Crystal & Space group & Case & Functional & Remark & Result \\
\hline
Mg$_{4}$PdZn$_{2}$ & R-3m, no. 166 & (0001) face, 21.6 Å thick & BEEF-vdW & - & WF 3.58 eV \\
NiV$_{2}$S$_{4}$ & C2/m, no. 12 & (010) face, 6.3 Å thick & GGA-PBEsol & - & theoretical band gap E$_{g}$ 0.00 eV \\
C14 SmOs$_{2}$ & - & (10-10) face, 4.6 Å thick & GGA-PBEsol & - & electronic DOS in a window of about ±0.2 eV centered on the Fermi energy 4.367 states/eV per atom; DOS spin polarization near E$_{F}$ 73.10 %; largest local magnetic moment (spin contribution) 5.574 μB \\
ZrTaAlC & P6$_{3}$mc, no. 186 & O substitutional on C, 25% O-doped & LDA & - & electronic DOS in a window of about ±0.4 eV centered on the Fermi energy 0.331 states/eV per atom \\
TiHf$_{2}$NbO$_{8}$ & Pmm2, no. 25 & neutral O vacancy defect (site 6 of 8), 24-atom supercell & r2SCAN+SOC & - & electronic DOS in a window of about ±0.4 eV centered on the Fermi energy 0.233 states/eV per atom \\
ordered Hg$_{0.2}$Zn$_{0.8}$S$_{0.2}$Te$_{0.5}$Se$_{0.3}$ & C2, no. 5 & - & r²SCAN & - & ρ 5.931 g/cm3; average nearest-neighbor distance 2.509 Å; cell parameter a 5.920 Å; unit cell dimension b 29.79 Å; c-axis lattice parameter 5.915 Å; angle between the a and c axes of the conventional cell 90.02 deg \\
Ni$_{5}$Cu$_{7}$ & P3m1, no. 156 & Mn substitutional on Cu (site 6 of 7), 4.76% Mn-doped & r²SCAN & doubtful & DOS spin polarization near E$_{F}$ -54.07 % \\
ordered Mg$_{1.75}$Cd$_{0.25}$Si & P-43m, no. 215 & - & GGA-PBEsol & - & ΔE$_{mix}$ vs. Fm-3m Mg$_{2}$Si and Fm-3m Cd$_{2}$Si -7.107 meV per atom \\
ordered GeS$_{0.4}$Se$_{0.4}$Te$_{0.2}$ & Cm, no. 8 & - & rev-vdW-DF2 & - & cell volume per atom 23.9 Å3/atom \\
Ti3S2SeTe3 & R3 & - & r2SCAN+D3(BJ) & - & enthalpy of formation -1.17 eV per atom \\
MgHg$_{2}$Te$_{3}$ & P3m1, no. 156 & neutral Te vacancy defect (site 1 of 6), 48-atom supercell & r2SCAN+D3(BJ) & - & theoretical width of the largest electronic gap close to E$_{F}$ 0.487 eV; theoretical gap between the highest occupied and lowest unoccupied levels 0.487 eV \\
CaMgIn & P4/nmm, no. 129 & - & mBEEF & doubtful & electronic DOS in a window of about ±0.2 eV centered on the Fermi energy 0.409 states/eV per atom \\
Cu$_{2}$FeAlO$_{4}$ & P-3m1, no. 164 & (11-20) face, 7.0 Å thick & BEEF-vdW & doubtful: it includes the strain energy of another functional's geometry & surface energy σ 0.93 J/m^2 \\
Sc$_{3}$Bi$_{2}$Se & C2/m, no. 12 & - & LDA & - & electronic DOS in a window of about ±0.4 eV centered on the Fermi energy 0.464 states/eV per atom \\
Sr$_{2}$CoNbO$_{6}$ & Fm-3m, no. 225 & Sn substitutional on Co, 1 out of 4 & r²SCAN & - & theoretical gap between the highest occupied and lowest unoccupied levels 0.000 eV \\
barium hexafluorotitanate (BaTiF$_{6}$) & R-3m, no. 166 & (11-20) face, 14.8 Å thick & r²SCAN & - & surface energy σ 0.26 J/m^2 \\
Ti$_{8}$Cd$_{3}$Cu & C2/m, no. 12 & - & PET-MAD-S 1.6 (machine-learned potential) & doubtful: the cell and its end members may not have kept one structure & ΔE$_{mix}$ vs. I4/mmm Ti$_{2}$Cu and I4/mmm Ti$_{2}$Cd 47.44 meV per atom \\
Ta2MoO6 & P42/mnm & (001) surface, 17.0 Å film & r²SCAN & - & theoretical band gap E$_{g}$ 0.00 eV \\
Ti$_{3}$Pd$_{4}$ & R-3, no. 148 & neutral Ti vacancy defect, 28-atom supercell & r²SCAN & - & mean outward displacement of first-shell atoms from the defect site -0.084 Å; largest atomic shift in the host crystal 0.781 Å \\
Ruddlesden–Popper Ba$_{3}$Sn$_{2}$O$_{7}$ & - & Nb substitutional on Sn, 1 out of 4 & GGA-PBEsol & doubtful & net spin magnetic moment per cell 0.375 μB; largest local magnetic moment (spin contribution) 0.185 μB \\
trivanadium heptoxide (V$_{3}$O$_{7}$) & Pmmn, no. 59 & neutral O vacancy defect (site 1 of 3), 40-atom supercell & r2SCAN+D3(BJ) & - & net spin magnetic moment per cell 6 μB; largest local magnetic moment (spin contribution) 1.171 μB \\
ordered CdS$_{0.25}$Se$_{0.75}$ & P3m1, no. 156 & Ga substitutional on Cd (site 3 of 8), 1 out of 24 & GGA-PBEsol & - & substitution energy 0.68 eV \\
MoNi$_{8}$ & I4/mmm, no. 139 & (100) face, 11.2 Å thick & HSE06 & doubtful: the cells may be in different spin or electronic states, so their differences needn't come from the stated change & WF 4.79 eV \\
CoAuIn$_{3}$ & P3m1, no. 156 & neutral Co on the In site (8-fold site), vs. pure elements, 30 atoms/cell & HSE06 & doubtful: it includes the strain energy of another functional's geometry & defect formation energy -1.69 eV \\